First-principles data

rhombohedral Cd1 Sn1 Te3 (R3m, no. 160) by r2SCAN+D3(BJ) => density of states within about 0.4 eV of the Fermi level 0.500 states/eV per atom
trigonal Bi1 Cu3 Sn2 (P$\bar{3}$m1, no. 164), bismuth-site lead (Pb$_{Bi}$), 1 in every 6 substituted by LAK => density of states within about 0.4 eV of the Fermi level 0.375 states/eV per atom
trigonal C1 Hf1 W1 (P3m1, no. 156), carbon-site nitrogen (N$_{C}$), 1 in every 9 substituted by r2SCAN => density of states within about 0.4 eV of the Fermi level 0.319 states/eV per atom
rhombohedral Ni1 Pd1 (R$\bar{3}$m, no. 166), palladium-site indium (In$_{Pd}$), 6.25% In doping by LDA => density of states within about 0.4 eV of the Fermi level 1.465 states/eV per atom, spin polarisation near the Fermi level -54.89 %, largest spin moment on one atom 0.746 μB
ThCr2Si2-type BaRh$_2$As$_2$ by PBE => density of states within about 0.4 eV of the Fermi level 0.680 states/eV per atom
orthorhombic Mo1 N2 Nb1 (Imm2, no. 44), nitrogen-site sulfur (S$_{N}$) (next to 4 Mo and 2 Nb), 25% S doping by PBE => density of states within about 0.4 eV of the Fermi level 0.306 states/eV per atom
monoclinic Nb1 Se3 Te1 W1 (Pm, no. 6) by PBE+D3(BJ) => density of states within about 0.4 eV of the Fermi level 0.425 states/eV per atom
trigonal Ni1 Pt1 Te2 (P$\bar{3}$m1, no. 164), neutral tellurium-on-platinum antisite defect (Te$_{Pt}$), supercell of 36 atoms by PBEsol => density of states within about 0.4 eV of the Fermi level 0.638 states/eV per atom